First-principles data

AuGa [P63/mmc], (11-20) surface, 7.7 Å film by r2SCAN => workfunction 4.37 eV
B4 Fe1 Hf1 [Cmmm], (110) surface, film thickness 11.1 Å by LDA => workfunction 5.56 eV
MgCu2Zn4 [I4/mmm], (100) surface, 9.5 Å film by HSE12s (remark: doubtful) => workfunction 3.89 eV
Ca1 Co2 Sn2 [I4/mmm], (100) surface, film thickness 8.3 Å by r2SCAN => workfunction 4.05 eV
In1 S3 Si1, neutral In vacancy in a sheet, simulation box of 30 atoms by LDA (remark: doubtful) => workfunction 5.69 eV
In1 N1 Zr2 [Cmcm], (001) surface, film thickness 4.6 Å by HSE06 => workfunction 3.42 eV
Al1 Cu1 Mg2 [P4mm], (110) surface, film thickness 4.2 Å by HSE06 (remark: doubtful) => workfunction 3.84 eV
SrRuZnP [P4/nmm], (100) surface, 11.8 Å film by HSE06 => workfunction 3.50 eV